First-principles data

At the transition-state theory on PBE0-D3(BJ) level, the gas-phase reaction AlMe2(NiPr2) → AlMe2(NHiPr) + propene (remark: not checked against measurements) shows a log10 of the high-pressure-limit rate constant in s⁻¹ at 200 °C of -16.6, a log10 of the high-pressure-limit rate constant in s⁻¹ at 300 °C of -11.4 and a log10 of the high-pressure-limit rate constant in s⁻¹ at 400 °C of -7.7.
According to r2SCAN meta-GGA, C on Si's site next to a vacancy of O in alpha-quartz SiO2 in P3221 (charge -2, C1 symmetry, local vibrational mode: the only one, mostly of atoms other than the defect's C, in a phonon gap) (remark: the structure may be metastable in r2SCAN) has a fractional contribution to the kinetic energy of the mode from one oxygen atom located 1.44 Å from the defect carbon of 0.54, a kinetic energy fraction of the mode localized on a Si atom near the defect of 0.29 and a KE(defect C)/KE(mode) of 0.08.
According to HISS, Rh on Al's site in alpha-Al2O3 in R-3c (net spin 0 μB at charge 0 and 1 μB at charge -1) has a ΔQ (0/-1) of 1.56 amu^½ Å and a largest atom displacement on changing charge state, 0/-1 of 0.19 Å.
At the r2SCAN+rVV10//rev-vdW-DF2 level, the reaction SiHBr3* → SiBr3* + H* on Si-terminated hexagonal MoSi2(10-11) (remark: not checked against measurements; the surface itself rearranges) shows a reaction energy with each species adsorbed separately of -0.96 eV.
At the ωB97M-V/SMD//B3LYP-D4 level, the aqueous cleavage of the Sn-O bond of Sn(OH)3-OSn(OH)3 (a cluster model of SnO2) by NH2OH (by its O) (3 further explicit waters, etchant at 1 mol/L, a path on which the metal first binds the new group) (remark: this method missed its lab check; includes the metal's uptake of water; the metal may hold too few waters; forms with a further bridge, which can be much lower, were left out) shows an electronic complexation energy (reactant complex minus separated reactants) of -163.8 kJ/mol, a ΔE_elec of TS1 (Sn-O formation) vs. separated reactants of -136.2 kJ/mol, a ΔE_elec(separated reactants → IM1, bond unbroken, new metal-bound group other than H2O) of -145.2 kJ/mol, an electronic energy of the second saddle point (2 H transferred) relative to the separated-reactant asymptote of -136.4 kJ/mol, an IM2 electronic energy vs. isolated reactants (non-water ligand added to metal, target bond unbroken) of -179.8 kJ/mol and a ΔE(TS3) vs. separated reactants (2 H transfers) of -119.7 kJ/mol.
According to r2SCAN meta-GGA, a carbon–hydrogen defect pair (C_O–H_i) in cubic indium oxide (charge -1, C1 symmetry, local vibrational mode: the 2nd highest of 4, a bend or wag of H across its bond to C) has a ν_harm of 922 cm^-1.
According to HSE06 on r2SCAN geometries, a Ga atom (bonded to 5 O; 2.57 Å from the defect) at interstitial H (charge -1; as a hydroxyl; nearest metals Ga at 2.5 Å, Ga at 2.6 Å, Ga at 2.6 Å, Ga at 2.6 Å and In at 2.6 Å) in amorphous oxide with a metal composition of In:Ga:Zn = 1:2:1 (remark: such values missed their lab check; a learned potential made the glass; metals trap two of the electrons, and in HSE06 such forms are almost never as stable as charge +1) has a ⁷¹Ga quadrupole coupling C_Q (eQV_zz/h) of -23.5 MHz.
At the r2SCAN on r2SCAN+rVV10 geometries level, one CO2 molecule in amorphous silicon nitride with 20 at.% incorporated H (SiN:H, simulated as Si44N62H26) (lowest-energy solute site in one amorphous cell, centred 2.61 Å from the nearest atom of the solute-free host, minimum solute–host separation r(O–H) = 2.14 Å) (remark: not checked against measurements; the glass is a bond-switching model; for the intact gas, which may also react with the glass) shows a gas insertion energy E_ins (w.r.t. the free gas, negative for binding) of -0.32 eV.
At the r2SCAN molecular dynamics level, the recoil ejection of SiF from the surface of Cl-passivated Si(111) (one Cl per top-layer Si) after substitution of F for Cl at 7.8 nm⁻² (one run with SiF recoiling as a unit at an initial 7.584 eV along the outward normal, bound to the surface by 3 Si–Si bonds, its Si starting 1.61 Å below the uppermost atom, 1.15 nm² supercell at 0 K) shows an increase in potential energy at t = 9.47 fs of 0.90 eV, an increase in potential energy at t = 20.12 fs of 2.81 eV, an increase in potential energy at t = 33.9 fs of 4.58 eV, an increase in potential energy at t = 50.61 fs of 5.16 eV, an increase in potential energy at t = 69.39 fs of 5.58 eV and an increase in potential energy at t = 92.28 fs of 6.38 eV.
According to transition-state theory on r2SCAN+rVV10, the ligand transfer F* + Ga(NMe2)3 → NMe2* + GaF(NMe2)2, which hands NMe2 to a top Hf atom (originally bonded to 5 F and 1 O) on a-HfO2 with an areal fluorine density of 6.7×10¹⁴ cm⁻² (simulation cell with a 1.19 nm² cross-section parallel to the surface) (remark: this method missed its lab check on barriers; a higher saddle may lie on the way; a lower path may exist; one patch of a glass that a learned potential made; the products lie above the transition state; the surface is metastable, as it has a lower form) has a log10 k (k in s⁻¹) at 150 °C, starting from the adsorbed state of -8.7, a log10 k (k in s⁻¹) at 250 °C, starting from the adsorbed state of -4.5 and a log10 k (k in s⁻¹) at 350 °C, starting from the adsorbed state of -1.6.
According to r2SCAN with HSE06 band edges, gadolinium on the zirconium site in zircon-type ZrSiO4 (remark: a further charge may be stable; this method missed its lab check) has a maximum stable charge state of 0.00 e and a lowest stable defect charge state of -1 e.
At the r2SCAN+rVV10 level, the reaction Si-Si + HF → Si-F + H-Si of one molecule with one Si-Si bond in amorphous hydrogenated silicon-rich nitride (SiN:H) with 13 atomic percent hydrogen (simulation cell Si52N56H16) (at one 2.44 Å bond picked for a low product, with the attacked Si bonded to 3 N and 1 Si, and the leaving Si to 3 N and 1 Si at angles of 90°, 114° and 119° to the bond, at the transition state) (remark: the glass is a bond-switching model; the highest of 2 saddles; a higher saddle may lie on the way) shows a Bader charge on the attacked Si atom of 2.67 e, a partial charge (Bader) on the leaving Si of 2.61 e, a Bader charge q of the F from the incoming molecule of -0.76 e and a transferred-H Bader charge of -0.08 e.